Simulation summary

Q: What does LAK on r2SCAN geometries give for an O atom (bonded to 4 In at 2.16 to 2.32 Å) in amorphous phase of In-Ga-Zn-O with 3:2:1 cation stoichiometry (defect-free, quenched sample 8) (remark: such values missed their lab check; a learned potential made the glass; the sign means little, as η is near 1)?
A: The C_Q(¹⁷O) is -2.61 MHz.